Simulation summary

formula, symmetry, system, measured, functional, remark, result
CoPt, C2/m, -, -, DFT (PBE), -, ⟨d⟩ from the Pt site to its 12 NNs 2.687 angstrom
tantalum carbide, P6₃mc, -, "TaC (Fm-3m): formation enthalpy = -34.1 kcal/mol, or -0.739 eV/atom (298.15 K)", PET-OMat-S (machine-learned potential), -, heat of formation -0.10 eV per atom
SrCuGaP2, I-4m2, -, -, PET-OMat-S (machine-learned potential), -, elastic modulus C44 12.98 GPa
spinel ZnGa2O4, Fd-3m, +2% uniaxial strain along [111], -, MACE-MPA-0 (machine-learned potential), -, cell volume per atom 10.9 Å3/atom
BrClLi₆O₂, P4/mmm, "biaxial ε∥ = +1%, (001) plane", -, MACE-MPA-0 (machine-learned potential), without LO-TO splitting, ω_max(Γ) 553 cm-1
CoNiO₂, P2/m, "biaxial ε∥ = +2.4%, (100) plane", -, r2SCAN meta-GGA, -, magnetization M 0.00 μ_B/atom
BaCaO₆Ti₂, Amm2, "ε_biax = -1.5% in the (001) plane, all other strains zero", -, r2SCAN meta-GGA, -, mean distance to the closest neighbouring atom 2.037 angstrom; shortest center-to-vertex distance in the Ba coordination polyhedron 2.748 angstrom; maximum distance from Ba to its first-shell neighbors 2.861 angstrom
SnGeS2, Cm, -1.5% biaxial strain in the (001) plane, -, MACE-MPA-0 (machine-learned potential), -, cell volume per atom 23.1 Å3/atom